Calculated properties

According to r²SCAN, CrNi12Sb3 (P4/mmm) has a Cr-projected spin moment magnitude from a calculation with spin-orbit coupling of 2.64 μB and a net spin moment with SOC of 3.91 μB per formula unit.
At the r²SCAN level, ZrCuP (No. 129) shows a σ_abs/V for a small spherical nanoparticle in water at λ = 400–700 nm of 14 μm²/μm³ and a σ_abs/V for a small spherical nanoparticle in water at λ = 700–1350 nm of 5.3 μm²/μm³.
At the r2SCAN+U level, K2NiF4-type SrLaCoO4 (No. 107) shows an average volume of strontium atoms by Bader partitioning of 15.4 Å3, an average volume of lanthanum atoms by Bader partitioning of 17.7 Å3, an average volume of cobalt atoms by Bader partitioning of 7.1 Å3 and an average volume of oxygen atoms by Bader partitioning of 12.2 Å3.
According to r²SCAN, Y5Sn2Ge2 (Cmce) has a σ_abs/V for a small spherical nanoparticle in water at λ = 400–700 nm of 17 μm²/μm³ and a σ_abs/V for a small spherical nanoparticle in water at λ = 700–1350 nm of 6.4 μm²/μm³.
At the r2SCAN+rVV10 level, Cs2RbTlI4 (No. 10) shows a calculated minimum vertical gap between the valence and conduction bands of 3.87 eV and a calculated band gap including spin-orbit coupling of 3.41 eV.
At the HSE06 level, CsNd2CuS4 (Cmcm) (remark: 4f levels left out) shows a calculated minimum vertical gap between the valence and conduction bands of 1.85 eV.
According to r²SCAN, Au4InSb (No. 8) has a C11 of 125 GPa, a C12 of 107 GPa, a C13 of 71.6 GPa, a C22 of 129 GPa, a C23 of 75.5 GPa and a C33 of 93.8 GPa.
According to r2SCAN+rVV10, NaBaTbCl6 (P-31c) has an electron eff. mass (ab plane) of 2.8 m0 and an electron mass parallel to the c-axis of 4.2 m0.